cubic RuIrCuZn in F-43m / PET-OMat-S (machine-learned potential) / C11 159.7 GPa / C12 217.9 GPa / C44 100.7 GPa
kesterite Cu2ZnSiS4 in I-4, in the unit cell of Cu2ZnGeS4 / HSE / bulk modulus 67 GPa
tetragonal PbSn4Te5 in I4/m / GGA-PBEsol / calculated density 6.945 g/cm^3 / average nearest-neighbour interatomic distance 3.137 Å / lattice parameter along the a axis 9.994 Å / cell length c 6.320 Å / average distance from the Te site to its 6 nearest neighbors 3.161 Å
cubic MgZrRuRh in P-43m / r²SCAN (remark: doubtful) / relative energy vs. F-43m ordering 8.620 meV atom⁻¹
tetragonal NaIn3As2Se2 in P-4m2 / SG4 / C33 55.13 GPa / C44 7.73 GPa / polycrystalline Poisson's ratio ν (Hill average) 0.365 / longitudinal wave velocity of the polycrystalline aggregate 3.393 km/s / S-wave velocity of the polycrystalline material 1.565 km/s / Debye temperature from elastic constants 170.0 K
trigonal InAl3As2P2 in P3m1, -1.5% uniaxial strain parallel to [11-20] / r²SCAN / harmonic mean of the directional hole effective masses 0.352 m_e / strain energy per atom 1.917 meV atom⁻¹ / uniaxial stress σ (positive in tension) -1.784 GPa
trigonal Ni7Ge2Si2 in P3m1, P = 3 GPa / GGA-PBEsol / mean density of states in a window of roughly ±0.4 eV centred on E_F 0.505 states/eV per atom
tetragonal ErAgTe2 in P-42_1m, P = 1 GPa / GGA-PBEsol / spin polarisation in the vicinity of the Fermi level -79.33 % / largest on-site spin moment 2.585 μB
triclinic C7H11NO5 in P-1, +2% uniaxial strain parallel to [010] / HSE06+D3(BJ) (remark: doubtful: the cell may not be fully relaxed) / strain energy per atom 0.021 meV atom⁻¹
orthorhombic Ag4Co in Ibam, uniaxial strain ∥ [100]: +1.5%, transverse dimensions constant / PBEsol+DMFT / largest screened d-shell local moment in the paramagnetic phase 1.430 μB / instantaneous d-shell moment (maximum over sites) 1.752 μB / quasiparticle mass enhancement 5.340
URuB4 in Cmmm, +1% uniaxial strain along [001] / LDA / mean density of states in a window of roughly ±0.4 eV centred on E_F 0.980 states/eV per atom
ZrNb2Ti3Ge2Si in Amm2, -2.4% biaxial strain in the (010) plane / GGA-PBEsol / average volume per atom 15.9 Å³ per atom
monoclinic LiH3O2 in C2/m, (001) biaxial strain, ε_∥ = +1.5%, ε_⊥ = 0 / HSE06+D3 (remark: doubtful) / harmonic mean of the directional hole effective masses 3.584 m_e
monoclinic SnSeTe in C2/m / GGA-PBEsol / min. Te–1NN distance 2.964 Å / first-shell Te bond distance (max.) 3.260 Å
orthorhombic SnSi5Ge6 in C222 / PET-OMat-S (machine-learned potential) / Voigt–Reuss–Hill shear modulus 47.22 GPa / Young's modulus E in the Hill approximation 114.4 GPa / polycrystalline Poisson's ratio ν (Hill average) 0.212 / calculated Vickers hardness (empirical relation) 7.130 GPa / longitudinal wave velocity of the polycrystalline aggregate 5.568 km/s / S-wave velocity of the polycrystalline material 3.367 km/s
orthorhombic LiMgCu12Al2 in Imm2, (010) biaxial strain, ε = -1.6% / PET-OMat-S (machine-learned potential) / average volume per atom 12.2 Å³ per atom
W4ReMo3Sn4 in Amm2, -1.5% biaxial strain in the (100) plane / GGA-PBEsol / mean density of states in a window of roughly ±0.4 eV centred on E_F 0.424 states/eV per atom / strain energy per atom 9.306 meV atom⁻¹ / half-trace of the in-plane stress tensor (compression negative) -5.687 GPa
CoSe2 in C2/m / HISS / mean density of states in a window of roughly ±0.2 eV centred on E_F 0.143 states/eV per atom
orthorhombic WCo5 in Cmmm, in the unit cell of MnCo5 / r²SCAN / mean density of states in a window of roughly ±0.2 eV centred on E_F 0.799 states/eV per atom / spin polarisation in the vicinity of the Fermi level -57.14 % / largest on-site spin moment 1.527 μB
tetragonal Ti2SiAsTe2 in P-4m2 / HSE06+D3(BJ) / calculated E_gap 0.00 eV
hexagonal ZrPo in P6_3/mmc / r2SCAN+SOC (remark: doubtful) / mean Fermi velocity ⟨v_F⟩ 3.546 10⁵ m/s
hexagonal UNi6Ge6 in P6/mmm / SevenNet-l3i5 (machine-learned potential) / average volume per atom 14.1 Å³ per atom
W2Ti2STe7 in P3m1 / rev-vdW-DF2 / mean density of states in a window of roughly ±0.4 eV centred on E_F 0.493 states/eV per atom
tetragonal TaRhAu in I4mm, (001) biaxial strain, ε = -3.6% / r²SCAN / average volume per atom 15.8 Å³ per atom